First-principles data

r²SCAN+U run on CrP2O7 (space group C2/c) finished: fully spin-polarised energy range at the top of the valence band = 0.44 eV, CBM offset between the two spin channels = 2.20 eV
DFT-r2SCAN run on ZnCrPa2O8 (space group C2/m) finished: EFG Vzz (Zn) = -14.2 ×10²¹ V/m², quadrupole asymmetry parameter for zinc = 0.47, Zn quadrupolar coupling magnitude = 41.8 MHz, Zn NQR frequency ν_NQR (highest line) = 12.0 MHz, EFG Vzz (Cr) = 9.36 ×10²¹ V/m², quadrupole asymmetry parameter for chromium = 0.54
DFT-r2SCAN run on Sr3Hg2 (space group P4/mbm) finished: mercury 5d occupation number per atom = 10, centre of gravity of the occupied Hg 5d states with respect to the Fermi energy = -7.66 eV
DFT-r2SCAN run on V4Cr3Al (space group P4/mmm) finished: ⟨ε2^inter⟩ (800–2500 nm) = 36
DFT-r2SCAN run on Sc4TiAl3 (space group P4/mmm) (remark: metallic, and in good metals electrons carry most of the heat) finished: K/G = 1.60, longitudinal wave velocity = 6.73 km s⁻¹, sound velocity vT (shear mode) = 3.93 km s⁻¹, Debye sound velocity vD = 4.36 km s⁻¹, Debye temperature TD = 480 K, minimum lattice thermal conductivity κ_min = 1.1 W/m-K
r²SCAN+rVV10 run on InBrCl2 (space group P-1) finished: first-neighbor distance r(In–Cl) = 2.54 Å, first-neighbor distance r(In–Br) = 2.67 Å
DFT-r2SCAN run on Zn2Ga3Al7 (space group P2/m) finished: zinc 3d occupation number per atom = 10, centre of gravity of the occupied Zn 3d states with respect to the Fermi energy = -7.75 eV, gallium 4s occupation number per atom = 1.2, centre of gravity of the occupied Ga 4s states with respect to the Fermi energy = -5.97 eV, gallium 4p occupation number per atom = 2.3, centre of gravity of the occupied Ga 4p states with respect to the Fermi energy = -4.35 eV
r²SCAN+rVV10 run on Ho7FeI12 (space group R-3) finished: holmium 5d occupation number per atom = 2.1, iron 3d occupation number per atom = 6.9, normalized first moment of the occupied Fe 3d projected density of states about the VBM = -1.39 eV, iodine 5p occupation number per atom = 5.3, normalized first moment of the occupied I 5p projected density of states about the VBM = -4.34 eV